[r2SCAN] Li3SrNiBi5 in P2_1/m, No. 11: hyperbolic window width ΔE = 0.76 eV, CIELAB chroma C*ab = 10, L* = 84, a* (redness/greenness) = -2, b* color value (+ yellow, − blue) = 10, minimum principal-axis plasma energy ħω_p,min = 1.33 eV
[AMSET without the carriers' screening of phonons (r2SCAN's bands fitted to HSE06's, with spin-orbit coupling)] Te5S in C2, No. 5, temperature: 600, bands: hse06, carriers: electrons, doping: 19: POP share of the total electron scattering rate at 600 K (pure crystal) = 73 %, polar optical phonon scattering rate of electrons in the pure crystal at 600 K = 38.2 per ps, AMSET n-type conductivity at 600 K for n = 10¹⁹ cm⁻³ = 136 S/cm, AMSET thermopower at n = 10¹⁹ cm⁻³ and T = 600 K = -305 μV K⁻¹
[G0W0@r2SCAN] aluminum nitride: calculated lowest direct energy gap at the G0W0 level including spin–orbit interaction = 6.41 eV, calculated energy of the minimum direct gap above Eg in G₀W₀ with SO coupling = 0.00 eV
[r2SCANh] Ga3AsS3 in R3m, No. 160: net spin moment = 0.00 μB/atom
[vdW-DF3-opt2] Na4Pd2TeSe2S in Cm: ρ_calc = 4.56 g/cm3, ΔE vs. competing phases = 40 meV/atom
[HSE06] CdZnGe2AsP3 in P1, No. 1: calculated direct gap Eg^dir = 1.60 eV
[r2SCAN] CaHg2Sb2 in I4_1/amd, No. 141: bulk modulus B0 = 26 GPa
[r2SCAN] BaZrSb2O6 in P-3m1, (10-12) surface: γ_surf = 0.35 J/m²
[r2SCAN] GdTaON2 in Pna2_1, No. 33: ρ_calc = 10.11 g/cm3, ΔE vs. competing phases = 15 meV/atom, cohesive energy per atom = 7.07 eV/atom
[r2SCAN] GaSiPN4(0001) slab in R-3, No. 148: valence band maximum below the vacuum level = 6.02 eV
[r2SCAN+rVV10] ordered Hg0.4Zn0.6Se in Imm2, No. 44: bulk modulus B0 = 61 GPa
[r2SCAN] CsCl-type NiIn: median-to-maximum ratio of the plasma frequencies along the three principal axes = 1, integrated solar absorptance A_sol of an optically flat surface = 42 %, light transmittance τv of a layer of thickness 10 nm under daylight illumination = 33 %, localized surface plasmon resonance quality factor −ε1/ε2 at 633 nm = 0.00, reflectance (633 nm) = 44 %, difference in reflectivity between polarization directions at a wavelength of 633 nm = 0 points
[r2SCAN] LiAlMo2N4 in P-3m1, No. 164: formation energy per atom = -0.93 eV/atom
[r2SCAN] LiHf3N4 in Pm-3m, No. 221: difference in reflectivity between polarization directions at a wavelength of 555 nm = 0 points
[r2SCAN] ScNb2N2H in P-3m1, No. 164: modulus of rigidity (G) = 136 GPa, modulus of elasticity in tension = 346 GPa
[a symmetry test for piezoelectricity] Cs3Nb2SbO6F6 in P2/c: maximum energy harvesting figure of merit e31,f²/ε = 0.0 GPa, piezoelectric d coefficient for hydrostatic loading = 0.0 pC/N, maximum shear piezoelectric coefficient = 0.0 pC/N, highest piezoelectric coupling k² for thickness-shear vibration = 0.0 %
[r2SCAN] CaPdO2 in C2/m, No. 12: formation energy per atom = -1.86 eV/atom
[PBEsol] Cu2ZnAl in P3m1, No. 156: volume per atom = 13.4 Å^3/atom
[BEEF-vdW] HfTi2B6 in R-3m, No. 166, compare: mixture: DFT formation energy E_form (BEEF-vdW) = -1.019 eV/atom, formation energy uncertainty from the BEEF-vdW ensemble = 0.099 eV/atom, uncertainty in the energy above the competing-phase mixture = 8 meV/atom, share of ensemble functionals that energetically favor it over the mixture of competing phases = 0.00 %
[r2SCAN+rVV10, for the best-conducting or the mean polarisation] Rb3In3BiSb2 in P4/nmm, No. 129 (remark: above a zero of ε1 at 1.16 eV that is too damped to count): lowest plasmon energy ħω_p (highest-conductivity or averaged polarization) = 9.70 eV
[r2SCAN+U] V2Mo3O14 in C2, No. 5: net spin moment = 0.00 μB/atom
[r2SCAN] TiNb3 in Fm-3m, No. 225: largest atomic magnetic moment = 0.69 μ_B, net magnetization = 0.21 T, magnitude of the spin polarisation P at the Fermi energy = 2 %, magnetic energy difference ΔE = E_other − EFM (lowest-energy other order) = 7 meV per magnetic atom
[r2SCAN] ScAlB4 in P6/mmm, No. 191: formation energy per atom = -0.48 eV/atom
[r2SCANh] ZnAlON in Pna2_1, No. 33: εs = 9.0